DFT results

* LiCaYBr6 [P-31c], Mg on Li's site: r²SCAN+rVV10 with HSE06 band edges (remark: further charges may be stable) free-to-bound emission linewidth at 300 K (hole capture in charge state 0) 0.37 eV
* Ag3TaTe2Se2 [Cmm2], (001) surface, ending in half a plane of Ag over 2 Se, from the bulk band edges: r²SCAN+rVV10 valence band maximum below the vacuum level 4.27 eV